Computed values

With DFT-PBEsol, we obtain for In3AsS3 (Cm, No. 8) a bulk modulus B of 26 GPa.